Calculated properties

r²SCAN predicts that B2Al2NAs3 in C2 has a directionally averaged hole effective mass (harmonic mean) of 0.255 m_e and a maximum zone-centre vibrational frequency of the computational cell of 764.3 1/cm.